HSE06 run on Zn3Pd2PtZr3 in P31m, no. 157, substitutional indium impurity at the palladium site, 1 in 6 finished: N(E) within ~0.4 eV of E_F = 0.495 states/eV per atom
r2SCAN run on Sn2In6AgAu7 in Pmm2, no. 25, neutral vacancy on the gold sublattice (site 2 of 5), 32-atom cell finished: N(E) within ~0.4 eV of E_F = 0.324 states/eV per atom
HSE06+D3(BJ) run on 1T-PtSe2 in P-3m1, no. 164 (remark: doubtful: it relaxed to a cell whose proportions differ from the given one's by over 8%) finished: N(E) within ~0.4 eV of E_F = 0.194 states/eV per atom
PBEsol run on Ba4SbS2 in P21/m, no. 11, neutral antimony-on-sulfur antisite defect, 28-atom cell finished: N(E) within ~0.4 eV of E_F = 0.520 states/eV per atom
vdW-DF-cx run on Zr5Ru in P4/mmm finished: N(E) within ~0.4 eV of E_F = 1.157 states/eV per atom
LDA run on L12 Ir3V, substitutional magnesium impurity at the vanadium site, 12.5% Mg finished: N(E) within ~0.4 eV of E_F = 0.653 states/eV per atom
mBEEF run on NbTa2TiC3 in R3m, no. 160, neutral titanium-on-tantalum antisite defect (site 1 of 2), 28-atom cell finished: N(E) within ~0.4 eV of E_F = 0.501 states/eV per atom
PBEsol+SOC run on spinel VMg2O4, substitutional nickel impurity at the vanadium site, 1 in 4 finished: N(E) within ~0.4 eV of E_F = 0.397 states/eV per atom, total magnetization of the cell = 3.664 μ_B, maximum atom-resolved spin moment = 1.673 μ_B, largest orbital moment magnitude on any atom = 0.223 μ_B
SOGGA run on Pd3HfTe7Se in P3m1, no. 156, substitutional bromine impurity at the tellurium site (site 2 of 7), 1 in 21 finished: N(E) within ~0.4 eV of E_F = 0.433 states/eV per atom
r2SCAN run on Cu3MgO4 in Pm-3m, no. 221 finished: N(E) within ~0.4 eV of E_F = 0.529 states/eV per atom
optB88-vdW run on Ni4HfSi2 in P42/mnm, no. 136, neutral hafnium-on-nickel antisite defect, 28-atom cell finished: N(E) within ~0.4 eV of E_F = 0.679 states/eV per atom
PBEsol run on LaPtGe3 in I4mm, Hf substituting for La, 1 in 5 finished: N(E) within ~0.4 eV of E_F = 0.329 states/eV per atom
PBEsol run on LaPdTl in P31m, Ge substituting for Tl, 1 in 9 finished: N(E) within ~0.4 eV of E_F = 0.608 states/eV per atom
OFR2 run on AuCo3N in Pm-3m, no. 221 finished: N(E) within ~0.4 eV of E_F = 0.837 states/eV per atom, spin polarisation near the Fermi level = -68.24 %, maximum atom-resolved spin moment = 1.474 μ_B
PBEsol run on Pt2YB2C in I4/mmm, no. 139 finished: N(E) within ~0.4 eV of E_F = 0.313 states/eV per atom
r2SCAN run on Cu2AgCl4 in P-42m, no. 111, neutral vacancy on the copper sublattice, 28-atom cell finished: N(E) within ~0.4 eV of E_F = 0.661 states/eV per atom, spin polarisation near the Fermi level = -55.62 %, total magnetization of the cell = 4.993 μ_B, maximum atom-resolved spin moment = 0.458 μ_B
LDA run on VMo3S6Se2 in Pm, no. 6, neutral selenium-on-sulfur antisite defect (site 2 of 6), 24-atom cell finished: N(E) within ~0.4 eV of E_F = 0.332 states/eV per atom
PBEsol run on U2N2Te in I4/mmm, no. 139, substitutional carbon impurity at the nitrogen site, 1 in 10 finished: N(E) within ~0.4 eV of E_F = 1.612 states/eV per atom, spin polarisation near the Fermi level = 87.70 %, total magnetization of the cell = 18.97 μ_B, maximum atom-resolved spin moment = 1.448 μ_B
r2SCAN run on Al5Rh4Ir in P4/mmm, no. 123, neutral vacancy on the aluminum sublattice (site 2 of 3), 40-atom cell finished: N(E) within ~0.4 eV of E_F = 0.193 states/eV per atom
TM run on Pt2LaB in P3212, no. 153, substitutional strontium impurity at the lanthanum site, 1 in 9 finished: N(E) within ~0.4 eV of E_F = 0.305 states/eV per atom
HSE06 run on Mg3Pt12Ag in P4/mmm, Li substituting for Mg (site 1 of 2), 1 in 6 finished: N(E) within ~0.4 eV of E_F = 0.607 states/eV per atom
HSE06 run on La8GeSe4S3 in R-3m, no. 166, substitutional bromine impurity at the selenium site (site 2 of 2), 12.5% Br finished: N(E) within ~0.4 eV of E_F = 0.368 states/eV per atom
r2SCAN+SOC run on Al3ZnSr2 in Cm, no. 8, substitutional calcium impurity at the strontium site (site 2 of 2), 1 in 8 finished: N(E) within ~0.4 eV of E_F = 0.402 states/eV per atom
LDA run on ordered Ta1.5Nb0.5V3Si3 in Amm2, no. 38, substitutional lead impurity at the vanadium site (14-fold site), 16.7% Pb finished: N(E) within ~0.4 eV of E_F = 0.744 states/eV per atom